Simulation summary

amorphous SiO2 with 4.1 OH per nm², reaction O-H* + HfCp2Cl2 → O-Hf(C5H5)Cl2* + CpH (HfCp2Cl2 = dichlorobis(cyclopentadienyl)hafnium) at a full inhibitor layer of bis(dimethylamino)dimethylsilane (bound by SiMe2(NMe2)2 + H* → SiC4H12N* + C2H7N; 2.1 per nm²), less one molecule per cell,, 1.45 nm² cell, gas at 10 Pa by transition-state theory on optB88-vdW//r²SCAN+rVV10 (remark: not checked against measurements; one patch of a glass that a learned potential made; the reference layer relaxed to a lower form; the slab has a lower form; with estimated vibrations) → decadic logarithm of the rate coefficient in s⁻¹ for reaction out of the adsorbed state at 250 °C -0.5
5-layer stack of BN in Ab Ba Ac Ba Ab stacking, stacking sequence read from the bottom up, capital letters denote anions by LDA (remark: not checked against measurements; the LDA lacks long-range dispersion) → areal binding energy per interlayer interface 10.17 meV/Å²